Crystal; Space group; System; Theory; Average volume per atom [A^3/atom]
B2NP; P-6m2; at 3 GPa; PET-MAD-S 1.6+D3(BJ) (machine-learned potential); 12.1
ordered Sn0.25Si0.75O2; No. 5; under biaxial strain of +2% in the (001) plane; PET-OMat-S (machine-learned potential); 16.9
InAlO3; No. 160; under biaxial strain of -1.5% in the (10-10) plane; PBEsol; 10.9
ordered Zr0.5Ti0.5SeS; No. 156; under biaxial strain of +0.5% in the (0001) plane; PBE+D3(BJ); 21.3